We ran GGA-PBEsol on Mg6SeTe5 (P3m1, no. 156) and found that its formation enthalpy is -0.87 eV per atom. When InPbTe2 (P4/mmm) is calculated with AM05, the formation enthalpy is -0.30 eV per atom. When In4AlGa3N7As (Pm, no. 6) is calculated with DFT-LDA (remark: doubtful: it includes the strain energy of another functional's geometry), the formation enthalpy is -0.44 eV per atom. We ran PET-OMat-S (machine-learned potential) on MoRuPt4Si6 (Pm, no. 6) and found that its formation enthalpy is -0.59 eV per atom. We ran MACE-MPA-0 (machine-learned potential) on YScLa2O6 (P-3m1) and found that its formation enthalpy is -3.30 eV per atom. When AlB3N3P (Pmm2, no. 25) is calculated with PET-OMat-S+D3(BJ) (machine-learned potential), the formation enthalpy is -0.57 eV per atom. When Ge3SSe2 (Immm, no. 71) is calculated with PET-OMat-S (machine-learned potential), the formation enthalpy is -0.20 eV per atom. We ran GGA-PBEsol on ZrSi4Ge5 (I-4m2, no. 119) and found that its formation enthalpy is 0.15 eV per atom.